DFT results

Compound	Space group	Case	Functional	Remark	Result
ZnSe	-	selenium–zinc divacancy (V<sub>Se</sub>–V<sub>Zn</sub>), charge 0, atom: Se with 3 Zn at 2.38 to 2.40 Å, 2.3 Å from the defect	HSE06 ΔSCF on r2SCAN geometries	such values missed their lab check, which had only other elements	core-level Se 3d binding-energy shift (relative to the perfect crystal) -0.79 eV
rhombohedral LaAlO<sub>3</sub>	-	Mg-Si pair (Mg<sub>Al</sub>–Si<sub>Al</sub>), in its lowest form at each charge	DFT-r2SCAN	rough, as the host's stress is far from linear; not checked against measurements	relaxation volume (charge 0) 2.2 Å³; slope of the formation energy with tensile biaxial strain in the (001) plane (charge 0) -46 meV/%; slope of the formation energy with tensile strain under uniaxial stress along [100] (charge 0, minimum over orientations) -18 meV/%; slope of the formation energy with tensile strain under uniaxial stress along [100] (charge 0, maximum over orientations) 1 meV/%
one S atom on free-standing graphene with a single C vacancy whose 3 rim atoms are replaced by N	-	where it lands	rev-vdW-DF2 on r2SCAN+rVV10 geometries	-	net spin moment 0.97 μB
OH-terminated α-Al<sub>2</sub>O<sub>3</sub>(1-102) with 4.1 terminal OH nm⁻² and 4.1 bridging OH nm⁻²	-	band of the O-H stretch of weakly hydrogen-bonded OH bonded to Al (one mode per cell) at the reacting site after the step O-H* + HfCl4 → O-HfCl3* + HCl, 1.2 nm² cell	r2SCAN+rVV10	such values missed their lab check in r2SCAN+rVV10; the product may have lower forms	harmonic wavenumber 3838 cm-1; harmonic wavenumber with D in place of H 2793 cm-1
gas-phase protolysis NiCp2 + PH3 → Ni(PH2)Cp + CpH	-	-	ωB97M-V//ωB97X-D3(BJ)	-	Eckart tunneling factor at the highest transition state (100 °C) 2.4; Eckart tunneling factor at the highest transition state (200 °C) 1.7; Eckart tunneling factor at the highest transition state (300 °C) 1.4; Eckart tunneling factor at the highest transition state (400 °C) 1.3
amorphous InGaZnO_x (In/Ga/Zn molar ratio 3/1/1)	-	Ga atom (bonded to 4 O; to 5 O without the defect; 3.92 Å from the defect) at an O vacancy (charge 0; the missing O was bonded to 2 In and 2 Zn; nearest metals In at 1.6 Å, In at 1.8 Å, Zn at 2.3 Å, Zn at 2.5 Å and Zn at 3.2 Å)	DFT-r2SCAN	not checked against measurements; a learned potential made the glass; includes a lasting rearrangement of the glass; with the core hole its sign may differ	initial-state Ga 1s binding-energy shift (relative to its element's mean in the defect-free film) 0.30 eV; initial-state Ga 1s binding-energy shift (relative to the same atom without the defect) 0.09 eV
rutile TiO<sub>2</sub>	P4<sub>2</sub>/mnm	substitutional F impurity at the O site (F<sub>O</sub>), net spin 0 μB at charge +1 and 1 μB at charge 0	DFT-HSE06	depends on the cell's size	mass-weighted displacement ΔQ between the charge states (+1/0) 2.88 amu^½ Å; largest displacement of an atom between the charge states (+1/0) 0.14 Å
O-precovered Mo(321) (10.8 × 10¹⁴ O cm⁻²): H<sub>2</sub>* → 2 H*	-	1.11 nm² cell	optB88-vdW//rev-vdW-DF2	the same calculation in rev-vdW-DF2 missed its lab check on clean surfaces' barriers	activation barrier from the adsorbed reactant 0.27 eV
GaN	-	Zn-vacancy pair (Zn<sub>Ga</sub>–V<sub>N</sub>), net spin 0 μB at charge +2 and 1 μB at charge +1	DFT-r2SCAN	one charge is never the lowest (negative U)	mass-weighted displacement ΔQ between the charge states (+2/+1) 3.94 amu^½ Å; largest displacement of an atom between the charge states (+2/+1) 0.26 Å
heavily doped SiGe (F-43m) with 1.56% substitution of Si by Mn ([Mn] = 3.7×10²⁰ cm⁻³)	-	ordered alloy, periodic array of neutral dopants, at the undoped r2SCAN lattice, no spin-orbit coupling	LAK on r2SCAN geometries	not checked against measurements; the valence band edge is ill-defined	mean energy of the minority-spin Mn d level in the conduction band (above the valence band edge) 1.82 eV; bottom of the minority-spin Mn d level in the conduction band (above the valence band edge) 1.36 eV; top of the minority-spin Mn d level in the conduction band (above the valence band edge) 2.23 eV; filling of the minority-spin Mn d level in the conduction band 0.0 %; share on Mn of the minority-spin Mn d level in the conduction band 44 %
zircon-type HfSiO<sub>4</sub>	-	substitutional Pt impurity at the Si site (Pt<sub>Si</sub>)	DFT-r2SCAN	-	distance from the Pt atom to its nearest neighbour, O (charge -2) 1.98 Å; displacement of the Pt atom from the lattice site (charge -2) 0.00 Å; distance from the Pt atom to its nearest neighbour, O (charge -4) 1.97 Å; displacement of the Pt atom from the lattice site (charge -4) 0.92 Å
reaction Si<sub>2</sub>H<sub>6</sub>* → SiH<sub>3</sub>SiH<sub>2</sub>* + H* on Si-terminated TaSi<sub>2</sub>(10-12) precovered with 7.9 CH<sub>3</sub>O per nm²	-	1.53 nm² cell	harmonic transition-state theory on RPBE//rev-vdW-DF2	the layer has a lower arrangement that the search missed; the surface itself rearranges; counts from the reactant's rearranged layer; the top may be too high, as its layer is in a higher form than the reactant's; the search may have missed a lower arrangement of the layer; may include a further rebuilding of the surface; the barrier may be far too high, as the top wasn't joined to the reactant; any barrier to entering the layer is left out; no saddle, as the path falls straight to the products	log10 of the reaction probability per collision from the gas (300 °C, if the layer doesn't block it) -16.5
Rh(CH<sub>2</sub>CHCH<sub>2</sub>)<sub>3</sub>* → Rh(CH<sub>2</sub>CHCH<sub>2</sub>)<sub>2</sub>* + CH<sub>2</sub>CHCH<sub>2</sub>* on Rh(111) precovered with 5.1 H atoms/nm²	-	1.57 nm² cell	rev-vdW-DF2	DFT didn't follow the whole path	Rh-C distance in the transition state (breaking bond) 2.78 Å; magnitude of the transition state's imaginary frequency (rigid slab) 81 cm-1; net Bader charge on the adsorbate in the transition state -0.15 e
amorphous InGaZnO_x (In/Ga/Zn molar ratio 1/3/6)	-	Ga atom (bonded to 4 O; 3.11 Å from the defect) at an O vacancy (charge +2; the missing O was bonded to 1 Ga and 3 Zn; nearest metals Zn at 2.2 Å, Ga at 2.3 Å, Zn at 2.5 Å, Zn at 2.6 Å and Ga at 3.1 Å)	DFT-r2SCAN	not checked against measurements; a learned potential made the glass; includes a lasting rearrangement of the glass; without the cell's charged background, about 0.2 eV higher per unit of positive charge; with the core hole its sign may differ	initial-state Ga 1s binding-energy shift (relative to its element's mean in the defect-free film) 0.27 eV; initial-state Ga 1s binding-energy shift (relative to the same atom without the defect) -0.16 eV
amorphous In-Ga-Zn oxide (In:Ga:Zn = 4:2:3)	-	O atom (bonded to 2 In and 1 Zn; 2.08 Å from the defect) at interstitial H (charge +1; as a hydroxyl; nearest metals In at 2.6 Å, In at 2.7 Å, In at 2.8 Å, In at 2.9 Å and Ga at 3.1 Å)	DFT-r2SCAN	not checked against measurements; a learned potential made the glass; without the cell's charged background, about 0.2 eV higher per unit of positive charge; with the core hole its sign may differ	initial-state O 1s binding-energy shift (relative to its element's mean in the defect-free film) 0.14 eV; initial-state O 1s binding-energy shift (relative to the same atom without the defect) 0.46 eV
Si<sub>3</sub>H<sub>8</sub>* → SiH<sub>3</sub>SiHSiH<sub>3</sub>* + H* on I-precovered, Si-terminated Mo<sub>3</sub>Si(110) (5.9 I/nm²)	-	1.35 nm² cell	harmonic transition-state theory on optB88-vdW//rev-vdW-DF2	the same calculation in rev-vdW-DF2 missed its lab check on clean surfaces' barriers; it may split as it lands; the layer rearranges into a higher form than its reference, and a lower one may exist	log10 of the forward rate constant in s⁻¹ (200 °C) -3.1; log10 of the forward rate constant in s⁻¹ (300 °C) -0.8; log10 of the forward rate constant in s⁻¹ (400 °C) 0.8